hexagonal MoP (molybdenum phosphide) in No. 187, free-standing (0001) nanofilm (thickness 1.11 nm), atomic layers: 7, termination: Mo on both faces / DFT (r2SCAN) (remark: this method missed its lab check on elements' work functions) / work function 4.13 eV